Computed values

Within r²SCAN, Cd substituting for Ga (site 1 of 4) in a sheet of In2Ga4SeS5 (1 in 12) (remark: doubtful) is found to have a CBM depth below vacuum of 5.78 eV.
The (110) surface of Li (space group Im-3m) (14.6 Å film) was studied in PBE+D3(BJ), where its surface formation energy equals 0.69 J m-2.
Cs2CdCl2F2 (space group I4/mmm) was studied in DFT-LDA, where its conduction-band effective mass equals 0.51 mₑ.
Bi₃SbS₂TeSe₃ (space group Cm) was studied in r²SCAN+D3(BJ), where its atomic volume equals 28.5 Å^3/atom.
the (1 0 0) ordered PdGe₀.₅Si₀.₅ surface (space group Pmn2₁) (6.9 Å thick layer) was studied in GGA-PBE (remark: doubtful: it includes the strain energy of another functional's geometry), where its surface formation energy equals 1.23 J m-2.
Within GGA-PBE, a N dopant on an O site (N_{O}) in ceria (CeO₂) (6.25% N doping) is found to have a theoretical widest band gap in the vicinity of the Fermi level of 1.367 eV and a theoretical gap between the highest occupied and lowest unoccupied levels of 0.000 eV. In experiments on undoped CeO2 (Fm-3m), the band gap is 3.2 eV (bulk).
A two-dimensional crystal of ordered W₀.₅Mo₀.₅Te₂ (space group C2/m) (layer count 2) was studied in rev-vdW-DF2, where its mean distance to the closest neighbouring atom equals 2.731 Å, its thickness between the outermost atoms equals 10.67 Å and its mean interlayer spacing ⟨d⟩ equals 7.035 Å.
Pb2AlTaO6 (space group Fm-3m) was studied in r²SCAN, where its highest phonon frequency at q = 0 for the cell used in the calculation equals 832.9 cm-1, its ν (Hill average) equals 0.277, its vL (polycrystal) equals 5.744 km s⁻¹, its transverse sound velocity vt of the polycrystalline aggregate equals 3.191 km s⁻¹ and its Debye temperature (elastic) equals 461.2 K.
CsSbO₃ (space group Pm3̄m) was studied in GGA-PBEsol, where its atomic volume equals 14.2 Å^3/atom.
Cu substituting for Ta in Be2Ta (space group Fd-3m) (1 in 8) was studied in r²SCAN, where its DOS near EF (about ±0.4 eV) equals 0.500 states/eV per atom.
the (112̄0) TiBi₂AlO₆ surface (space group R3̄) (11.1 Å thick layer) was studied in GGA-PBE, where its CBM depth below vacuum equals 3.66 eV.
Within PW91, Ti3VO8 (space group C2/m) (remark: doubtful: it includes the strain energy of another functional's geometry) is found to have a heat of formation of -2.93 eV atom⁻¹.